* PtCu5Zn6 [Immm]: r2SCAN electrons per atom (filled shells, Pt 5d) 9.4, band centre from the Fermi level (filled shells, Pt 5d) -3.65 eV, electrons per atom (filled shells, Cu 3d) 9.8, band centre from the Fermi level (filled shells, Cu 3d) -3.35 eV, electrons per atom (filled shells, Zn 3d) 10, band centre from the Fermi level (filled shells, Zn 3d) -7.73 eV